Calculated properties

r2SCAN+rVV10 gives Pb(OH)Cl (No. 12) a layer thickness between outermost nuclei of 3.81 Å, a layer spacing in the crystal of 6.39 Å and a shortest contact between layers of 3.41 Å. r2SCAN+rVV10 predicts that ordered Bi₂Te₁.₅Se₁.₅ (No. 8) has a layer thickness between outermost nuclei of 7.32 Å, a layer strain when freed of -0.4 %, a layer spacing in the crystal of 10.20 Å and a shortest contact between layers of 3.83 Å. r2SCAN+rVV10 gives Si₂Te₃ (No. 162) a layer thickness between outermost nuclei of 3.63 Å, a layer strain when freed of -0.2 %, a layer spacing in the crystal of 7.11 Å and a shortest contact between layers of 3.97 Å. r2SCAN+rVV10 gives CuCd3Br8 (C2/m) a layer thickness between outermost nuclei of 3.27 Å, a layer spacing in the crystal of 6.23 Å and a shortest contact between layers of 3.78 Å. r2SCAN+rVV10 gives AlSe (R-3m) a layer thickness between outermost nuclei of 4.85 Å, a layer strain when freed of 0.0 %, a layer spacing in the crystal of 8.20 Å and a shortest contact between layers of 3.99 Å. r2SCAN+rVV10 gives C₅H₃ClCuN₂O₂ (No. 57) a layer thickness between outermost nuclei of 8.02 Å, a layer spacing in the crystal of 6.42 Å and a shortest contact between layers of 2.68 Å. r2SCAN+rVV10 gives MnTeS (No. 10) a layer thickness between outermost nuclei of 3.57 Å, a layer spacing in the crystal of 6.05 Å and a shortest contact between layers of 3.40 Å. r2SCAN+rVV10 gives YZnPS (R-3m) a layer thickness between outermost nuclei of 9.49 Å, a layer strain when freed of -0.2 %, a layer spacing in the crystal of 12.46 Å and a shortest contact between layers of 3.80 Å.